Calculated properties

- LiVO2 (I41/amd): r2SCAN+U magnetic moment 0.0 μB per atom
- EuO (Fm-3m): r²SCAN shear modulus 66 GPa, Young's modulus 163 GPa
- CrBaSe3 (P21/c): a learned potential, which relaxed it where DFT didn't volume, as a learned potential alone relaxes it 27.07 Å³ per atom, formation energy, as a learned potential alone relaxes it -1.292 eV per atom, energy above rivals, as a learned potential alone relaxes it 36 meV per atom
- Ag3Tl2KS3 (P21/m): r2SCAN+rVV10 volume 25 Å³ per atom
- KCd4As3 (R-3m): HSE theoretical band gap 0.1 eV
- MoCuKS4 (I-4): HSE theoretical band gap 1.9 eV
- CuRh2Zr6 (I4/mcm): r²SCAN shear modulus 17 GPa, Young's modulus 49 GPa
- MoMn2Ba3O9 (R3m): r2SCAN+U density 5.89 g/cm³, energy above competing phases 45 meV/atom